* PuPt2Si2 (P4/nmm), (100) surface, 4.2 Å film: LDA (remark: not the ground state; doubtful: it includes the strain energy of another functional's geometry) γ_surf 1.65 J m⁻²